When HfSnS$_2$Te$_2$ (P$\bar{3}$m1, no. 164) (-2% equibiaxial strain in (0001)) is calculated with r2SCAN+D3(BJ), the cell length a is 3.722 angstrom, the unit-cell edge length c is 12.82 angstrom, the ρ$_{calc}$ is 6.655 g/cm³, the mean nearest-neighbour (NN) spacing is 2.713 angstrom, the smallest first-neighbour distance of tellurium is 2.836 angstrom and the maximum first-shell Te–neighbour separation r$_{max}$ is 2.836 angstrom.

We ran hybrid DFT (HSE06) on V$_2$CSb (P6$_3$/mmc, no. 194) (using the Ti$_2$CSb cell parameters) and found that its calculated energy band gap is 0.00 eV.